DFT results

- Ti$_{2}$Nb$_{4}$Cd$_{4}$Al$_{2}$C$_{3}$ (P$\bar{3}$m1, no. 164): r2SCAN+rVV10 crystallographic density D$_{x}$ 7.12 g cm⁻³, decomposition energy ΔE$_{d}$ (compound minus competing phases) -13 meV atom⁻¹, cohesive energy of the solid 5.39 eV per atom, electronic DOS g(E$_{F}$) 0.31 per eV per atom
- Pd$_{15}$As$_{2}$ (R$\bar{3}$, no. 148): r²SCAN crystallographic density D$_{x}$ 11.13 g cm⁻³, decomposition energy ΔE$_{d}$ (compound minus competing phases) 30 meV atom⁻¹, cohesive energy of the solid 4.12 eV per atom, electronic DOS g(E$_{F}$) 0.50 per eV per atom